First-principles data

HSE predicts that InGa3Sb2As2 [P3m1] (remark: doubtful: it includes the strain energy of another functional's geometry) has a ΔE_f of -0.26 eV/atom.